Calculated properties

Calculations on Nb2Co3NiSi6 in R3m, #160 with MACE-MPA-0 (machine-learned potential) yield a lowest zone-centre optic mode frequency (negative when imaginary) of 70.64 cm⁻¹.

Calculations on IrCo2 in Fd-3m, #227 with DFT (PBEsol) yield a lowest zone-centre optic mode frequency (negative when imaginary) of 106.5 cm⁻¹.

With PET-OMAD-S (machine-learned potential), we obtain for KNaAl2Ge2 in P4mm (at 4 GPa) a lowest zone-centre optic mode frequency (negative when imaginary) of 94.67 cm⁻¹.

Calculations on InGa4Al2P7 in R3m, #160 with SevenNet-0 (machine-learned potential) yield a lowest zone-centre optic mode frequency (negative when imaginary) of 34.98 cm⁻¹.